Simulation summary

Within r2SCAN+D3(BJ), a neutral Nb-on-W antisite (site 1 of 2) in NbWS4 in R3m (36-atom cell) is found to have an electronic DOS in a window of about ±0.4 eV centered on the Fermi energy of 0.444 states/eV per atom.
Within r2SCAN+SOC, a hafnium-on-yttrium substitution (3-fold site) in GaIr2Y5 in Fmmm (1-in-20 replacement) is found to have an electronic DOS in a window of about ±0.4 eV centered on the Fermi energy of 0.853 states/eV per atom.
Within HSE06, a carbon-on-phosphorus substitution (next to 3 Mo and 3 Ta) in Mo2WTaP4 in P3m1 (1-in-16 replacement) is found to have an electronic DOS in a window of about ±0.4 eV centered on the Fermi energy of 0.299 states/eV per atom.
Within HSE06, a zinc-on-gallium substitution in GaAu2PdSc4 in R-3m (1-in-4 replacement) is found to have an electronic DOS in a window of about ±0.4 eV centered on the Fermi energy of 0.490 states/eV per atom.
Within r2SCAN, a neutral copper-on-gold antisite (next to 4 Au and 8 Cu) in Cu5Au3 in Cmmm (periodic cell with 32 atoms) is found to have an electronic DOS in a window of about ±0.4 eV centered on the Fermi energy of 0.271 states/eV per atom.
Within r2SCAN, a neutral gallium-site vacancy in Ga2Ba3 in P4/mbm (periodic cell with 40 atoms) is found to have an electronic DOS in a window of about ±0.4 eV centered on the Fermi energy of 1.109 states/eV per atom.
Within r2SCAN+SOC, a 2D form of WTaS2Se2 is found to have an electronic DOS in a window of about ±0.4 eV centered on the Fermi energy of 0.419 states/eV per atom.
InZnGeAs3 in Cm was studied in PBEsol, where its electronic DOS in a window of about ±0.4 eV centered on the Fermi energy equals 0.074 states/eV per atom.
Within HSEsol, Sn2Cu3Pd4 in C2/m is found to have an electronic DOS in a window of about ±0.4 eV centered on the Fermi energy of 0.231 states/eV per atom.
Within PBEsol, a neutral hafnium-site vacancy in NaCl-type HfC (periodic cell with 54 atoms) (remark: doubtful: the cell's symmetry or starting geometry may have kept it from a lower structure) is found to have an electronic DOS in a window of about ±0.4 eV centered on the Fermi energy of 0.222 states/eV per atom.
Within PBEsol, Mg6GaAl in P4/mmm (remark: doubtful) is found to have an electronic DOS in a window of about ±0.4 eV centered on the Fermi energy of 0.379 states/eV per atom.
Within optB88-vdW, TiSi2NbC4 in P3m1 is found to have an electronic DOS in a window of about ±0.4 eV centered on the Fermi energy of 0.277 states/eV per atom.
A hafnium-on-zirconium substitution (site 1 of 2) in NbTi3Zr2N6 in P3m1 (1-in-8 replacement) was studied in PBEsol, where its electronic DOS in a window of about ±0.4 eV centered on the Fermi energy equals 0.390 states/eV per atom.
Within HSE06, YBa3Sb2O9 in P-3m1 is found to have an electronic DOS in a window of about ±0.4 eV centered on the Fermi energy of 0.071 states/eV per atom.
Within PBEsol, S substituting for Se in CuAl2Se4 in I-42m (1 in 20) is found to have an electronic DOS in a window of about ±0.4 eV centered on the Fermi energy of 0.472 states/eV per atom.
A silver-on-cadmium substitution in SnCd2SiAs4 in I-42m (1-in-8 replacement) was studied in r2SCAN+D3(BJ)+SOC, where its electronic DOS in a window of about ±0.4 eV centered on the Fermi energy equals 0.191 states/eV per atom.
Al16Rh7Ti6 in Fm-3m was studied in LDA, where its electronic DOS in a window of about ±0.4 eV centered on the Fermi energy equals 0.538 states/eV per atom.
Within MS-PBEl, an aluminum-on-nickel substitution in NiMgSi in P4/nmm (1-in-8 replacement) is found to have an electronic DOS in a window of about ±0.4 eV centered on the Fermi energy of 0.452 states/eV per atom.
F substituting for O (next to 2 W) in WTiO4 in Pmc21 (1 in 16) was studied in HSE06 (remark: doubtful: the average over energy may be far from the value at the Fermi level itself, and can even change the other way), where its electronic DOS in a window of about ±0.4 eV centered on the Fermi energy equals 0.131 states/eV per atom.
Within PBEsol, a neutral Rh-on-Ni antisite in TaRh2Ni in P4/mmm (32-atom cell) is found to have an electronic DOS in a window of about ±0.4 eV centered on the Fermi energy of 0.648 states/eV per atom.
Within GAM, a neutral silicon-site vacancy in Ta5Si3N in P63/mcm (periodic cell with 36 atoms) is found to have an electronic DOS in a window of about ±0.4 eV centered on the Fermi energy of 0.417 states/eV per atom.
Within optPBE-vdW, Nb substituting for Hf in Hf4AlP in I422 (1 in 16) is found to have an electronic DOS in a window of about ±0.4 eV centered on the Fermi energy of 0.479 states/eV per atom.
A palladium-on-copper substitution (site 2 of 5) in Cu10ZrSr in Pmmm (1-in-20 replacement) was studied in HSE12, where its electronic DOS in a window of about ±0.4 eV centered on the Fermi energy equals 0.368 states/eV per atom.
Within HSE06, Al5PtMg in P4/mmm is found to have an electronic DOS in a window of about ±0.4 eV centered on the Fermi energy of 0.283 states/eV per atom.
Ti3Sc in P63/mmc was studied in r2SCAN+SOC, where its electronic DOS in a window of about ±0.4 eV centered on the Fermi energy equals 1.127 states/eV per atom.
IrCa2B in R3m was studied in r2SCAN, where its electronic DOS in a window of about ±0.4 eV centered on the Fermi energy equals 0.559 states/eV per atom.
Within HSE06, a bismuth-on-calcium substitution in CuCaO2 in P4/mmm (1-in-8 replacement) is found to have an electronic DOS in a window of about ±0.4 eV centered on the Fermi energy of 0.128 states/eV per atom.
A neutral N vacancy (site 4 of 4) in Ga2AlN2As in Pm (24-atom cell) was studied in r2SCAN, where its electronic DOS in a window of about ±0.4 eV centered on the Fermi energy equals 0.125 states/eV per atom.
Fe substituting for Ni (site 2 of 4) in Pd3Ni7 in P-6m2 (4.76% Fe) was studied in mBEEF, where its electronic DOS in a window of about ±0.4 eV centered on the Fermi energy equals 0.947 states/eV per atom, its electron spin polarization in an energy window around EF equals -55.00 %, its total spin moment ms of the cell equals 21.88 Bohr magnetons and its highest spin magnetic moment among all atomic sites equals 3.188 Bohr magnetons.
Within LDA, Ga4Ni3IrY2 in P-4m2 is found to have an electronic DOS in a window of about ±0.4 eV centered on the Fermi energy of 0.611 states/eV per atom.
B2 YZn in Pm-3m was studied in PBEsol, where its electronic DOS in a window of about ±0.4 eV centered on the Fermi energy equals 0.914 states/eV per atom.
Within r2SCAN+SOC, a gold-on-ruthenium substitution in Al4Ni3Ru in Cmmm (1-in-4 replacement) is found to have an electronic DOS in a window of about ±0.4 eV centered on the Fermi energy of 0.442 states/eV per atom.